Q: What does vdW-DF3-opt2 give for a Ga2InN2As(010) slab in No. 44 (3.6 Å thick film)?
A: The density of states within about 0.2 eV of the Fermi energy is 0.108 states/eV per atom.

Task: estimate the TM result for an InCu8(110) slab in No. 139 (11.0 Å thick film).
Answer: density of states within about 0.2 eV of the Fermi energy 0.332 states/eV per atom

Q: What does LDA give for a BiGa3(0001) slab in No. 194 (9.2 Å thick film) (remark: doubtful)?
A: The density of states within about 0.2 eV of the Fermi energy is 0.403 states/eV per atom.

Task: estimate the r2SCAN+SOC result for a Ta3AsP2(11-20) slab in No. 187 (6.6 Å thick film).
Answer: density of states within about 0.2 eV of the Fermi energy 0.143 states/eV per atom

Q: What does PBEsol give for a GaCuU(11-20) slab in No. 194 (9.1 Å thick film)?
A: The density of states within about 0.2 eV of the Fermi energy is 1.584 states/eV per atom, the spin polarization near EF is 49.10 % and the highest spin moment of any atom is 2.206 Bohr magnetons.

Task: estimate the r2SCAN result for Ti2Pt2In in P4/mbm.
Answer: density of states within about 0.2 eV of the Fermi energy 0.571 states/eV per atom

Q: What does WC give for an Al3Ni2V(110) slab in No. 123 (7.8 Å thick film)?
A: The density of states within about 0.2 eV of the Fermi energy is 0.662 states/eV per atom.

Q: What does PBEsol give for an Ag2RuSc3(110) slab in No. 123 (6.9 Å thick film)?
A: The density of states within about 0.2 eV of the Fermi energy is 0.878 states/eV per atom.